Calculated properties

| Compound | System | Functional | Remark | Result |
|---|---|---|---|---|
| interstitial N in a stack of amorphous HfO2 between TiN(001) electrodes with 5.2 more O per nm² | 1.2 Å from the electrode's outer plane at interface 1, 8.6×10¹³ per cm² | PBEsol | one site in one model; includes another atom's leaving its site; includes a wider rearrangement of the stack; not checked against measurements | formation energy at the electrode's Fermi level (against N2 molecules) 1.09 eV |
| O site occupied by N in a stack of amorphous Ta2O5 between two TiN(001) contacts with an extra 5.2 O per nm² | 2.0 Å from the electrode's outer plane at interface 1, at a site bonded to 1 Ta + 1 Ti, 8.6×10¹³ per cm² | LAK | one site in one model; not checked against measurements | formation energy at the electrode's Fermi level (against N2 molecules and O2 molecules) 3.64 eV |
| interstitial O in a stack of orthorhombic Hf0.5Zr0.5O2 between TiN(111) electrodes with 5.6 more O per nm² | 1.5 Å from the electrode's outer plane at interface 2, 6.3×10¹³ per cm² | HSE06 | one site in one model; the defect moves or rebonds away from this site; run without spin; not checked against measurements | formation energy at the electrode's Fermi level (against O2 molecules) -3.84 eV |
| La on Hf's site in a stack of monoclinic HfO2(010) between W(110) electrodes | 10.5 Å from the electrode's outer plane at interface 1, in the monoclinic HfO2, at a site bonded to 7 O, 9.4×10¹³ per cm² | HSE06 | one site in one model; a hybrid's energy for a metal is a doubtful reference; not checked against measurements | formation energy at the electrode's Fermi level (against double hcp La and hcp Hf) 1.20 eV |
| interstitial O in a stack with an a-Al2O3 dielectric and Mo(110) top and bottom electrodes | 3.8 Å from the electrode's outer plane at interface 1, in the amorphous Al2O3, 8.9×10¹³ per cm² | r2SCAN | one site in one model; includes another atom's leaving its site; includes a wider rearrangement of the stack; only one void was searched; not checked against measurements | formation energy at the electrode's Fermi level (against O2 molecules) -2.82 eV |
| Al on W's site in a stack of orthorhombic Hf0.5Zr0.5O2 between W(001) electrodes with 6.0 more O per nm² | in the electrode's outer plane at interface 1, at a site bonded to 2 O + 6 W, 7.5×10¹³ per cm² | r2SCAN | one site in one model; not checked against measurements | formation energy at the electrode's Fermi level (against fcc Al and bcc W) -1.31 eV |
| single missing O atom in a stack of monoclinic ZrO2(010) between two TiN(001) electrodes with 5.5 further O atoms per nm² | 4.6 Å from the electrode's outer plane at interface 1, in the monoclinic ZrO2, at a site bonded to 3 Zr, 9.2×10¹³ per cm² | HSE06 | one site in one model; includes a wider rearrangement of the stack; not checked against measurements | formation energy at the electrode's Fermi level (against O2 molecules) 4.30 eV; scavenging energy to move this site's O into the electrode (negative if favourable) (on an inner site of the electrode's N, which is pushed towards the interface or into it) 3.38 eV; scavenging energy to move this site's O into the electrode (negative if favourable) (in a vacancy of N that the electrode already has) -0.15 eV; energy to move this site's O to the nearer interface (negative if favourable) 2.36 eV |
| F interstitial in a Ti3AlC(001)/monoclinic HfO2(001)/Ti3AlC(001) stack | 4.1 Å inside the electrode from interface 1, 7.5×10¹³ per cm² | r2SCAN | one site in one model; not checked against measurements | formation energy at the electrode's Fermi level (against F2 molecules) -2.46 eV |
| O on N's site in a stack of monoclinic HfO2(001) between TaN(001) electrodes | in the electrode's outer plane at interface 1, at a site bonded to 5 Ta, 7.5×10¹³ per cm² | LAK | one site in one model; not checked against measurements | formation energy at the electrode's Fermi level (against O2 molecules and N2 molecules) -1.46 eV |
| substitutional Al at the Si site in an amorphous SiO2 stack between Ru(0001) electrodes with 1.1 extra O/nm² | 8.4 Å from the electrode's outer plane at interface 1, in the amorphous SiO2, at a site bonded to 4 O, 10.5×10¹³ per cm² | r2SCAN | one site in one model; a lone defect's would differ; not checked against measurements | formation energy at the electrode's Fermi level (against fcc Al and Si) 0.70 eV |
| V_O in an W(110)/a-SiO2/W(110) stack with 1.8 extra O atoms per nm² | 1.7 Å from the electrode's outer plane at interface 2, at a site bonded to 1 Si + 2 W, 8.8×10¹³ per cm² | r2SCAN | one site in one model; includes a wider rearrangement of the stack; not checked against measurements | formation energy at the electrode's Fermi level (against O2 molecules) 4.10 eV; scavenging energy to move this site's O into the electrode (negative if favourable) (between the electrode's inner atoms) 4.51 eV; energy to move this site's O to the nearer interface (negative if favourable) -0.02 eV |
| O interstitial in a TaN(001)-electroded amorphous Al2O3 stack with 4.8 extra O atoms per nm² of area | 1.7 Å from the electrode's outer plane at interface 1, 8.0×10¹³ per cm² | HSE06 | one site in one model; not checked against measurements | formation energy at the electrode's Fermi level (against O2 molecules) -2.37 eV |
| interstitial H in the stack Mo(110)/amorphous SiO2/Mo(110), with 1.8 additional O/nm² | 1.0 Å from the electrode's outer plane at interface 1, 8.9×10¹³ per cm² | LAK | one site in one model; not checked against measurements | formation energy at the electrode's Fermi level (against H2 molecules) -0.69 eV |
| interstitial O in a stack with an a-SiO2 dielectric and Pt(111) top and bottom electrodes | 1.0 Å from the electrode's outer plane at interface 2, 9.9×10¹³ per cm² | r2SCAN | one site in one model; not checked against measurements | formation energy at the electrode's Fermi level (against O2 molecules) -1.31 eV |
| interstitial O in a stack with an a-Al2O3 dielectric and Ru(0001) top and bottom electrodes | 1.4 Å from the electrode's outer plane at interface 2, 10.5×10¹³ per cm² | LAK | one site in one model; not checked against measurements | formation energy at the electrode's Fermi level (against O2 molecules) -3.13 eV |